First-principles data

hexagonal CaCd5 (P6/mmm) was studied in PET-OMAD-S (machine-learned potential), where its formation energy equals -0.2 eV per atom.